First-principles data

solid Ca2(C9H21N2O)2(hmds)2 (C9H21N2O has SMILES CCC([O-])(CN(C)C)CN(C)C), molecular crystal, space group Pbca, 4 formula units per primitive cell, hypothetical packing copied from the Sr analogue by rev-vdW-DF2 → calculated density 1.133 g/cm^3, minimum lattice parameter, min(a, b, c) 11.698 Å, second-largest lattice constant 18.905 Å, longest unit-cell edge 19.821 Å
structurally amorphous Ru$_{48}$Al$_{12}$O$_{40}$, melt-quenched by PBEsol (remark: its elements have begun to separate, so it may depend on the cell's size; a learned potential made the glass) → mass per unit volume 7.88 g/cm^3